Calculated properties

| compound | case | theory | remark | result |
|---|---|---|---|---|
| the reaction HI* → H* + I* on Mo(110) precovered with 1.7 PhEt per nm² | 1.75 nm² cell, PhEt: ethylbenzene | harmonic transition-state theory on optB88-vdW//rev-vdW-DF2 | the same calculation in rev-vdW-DF2 missed its lab check on clean surfaces' barriers; the search may have missed a lower arrangement of the layer; any barrier to entering the layer is left out; the saddle is mainly another motion than the bond's breaking | common logarithm of the reaction probability per surface collision from the gas phase at 300 °C, layer blocking not included 0.0 |
| reaction Rh(C2H4)2(Cp)* → Rh(C2H4)2* + (Cp)* on Rh(111) precovered with 1.9 (Cp) per nm² | 1.57 nm² cell | harmonic transition-state theory on r2SCAN+rVV10//rev-vdW-DF2 | the same calculation in rev-vdW-DF2 missed its lab check on clean surfaces' barriers; the energy of spin polarization is rev-vdW-DF2's; any barrier to entering the layer is left out; only an estimate, as no saddle converged; the slab's lower magnetic state isn't used; may be too fast, as any rise to the separated fragments isn't counted | common logarithm of the reaction probability per surface collision from the gas phase at 300 °C, layer blocking not included -0.8 |
| O3* → O2* + O* on Ru(10-15) at a TMM precoverage of 2.2 nm⁻² | 1.35 nm² cell, tmm: trimethylenemethane | harmonic transition-state theory on rev-vdW-DF2 | this method missed its lab check on clean surfaces' barriers; the layer has a lower arrangement that the search missed; the layer rearranges into a higher form than its reference, and a lower one may exist; the search may have missed a lower arrangement of the layer; the barrier may be far too high, as the top wasn't joined to the reactant; any barrier to entering the layer is left out; no saddle, as the path falls straight to the products; further bonds break past the saddle | common logarithm of the reaction probability per surface collision from the gas phase at 300 °C, layer blocking not included 0.0 |
| surface step Ir(acac)(CO)2* → Ir(CO)2* + acac* on the iridium (111) surface predosed with 11.2 Al per nm² | 1.61 nm² cell, acac: acetylacetonate | harmonic transition-state theory on r2SCAN+rVV10//rev-vdW-DF2 | the same calculation in rev-vdW-DF2 missed its lab check on clean surfaces' barriers; the surface itself rearranges; the layer rearranges into a higher form than its reference, and a lower one may exist; the search may have missed a lower arrangement of the layer; no saddle was found on the path; may be too fast, as any rise to the separated fragments isn't counted | log10 γ at 300 °C, γ = reaction probability per gas-surface collision 0.0 |